* ordered VSSe0.5Te0.5, ultrathin sheet: RPBE N(E) within ~0.2 eV of EF 0.383 states/eV per atom, spin polarisation of the electronic states near the Fermi level -38.89 %, maximum local spin moment 0.819 μB
* PdPtTe2 in P-3m1, uniaxially strained by +2.4% along [1-100], zero transverse strain: PBE N(E) within ~0.2 eV of EF 0.571 states/eV per atom, E(ε) − E(0) 5.301 meV atom⁻¹, σ (uniaxial, tension positive) 2.999 GPa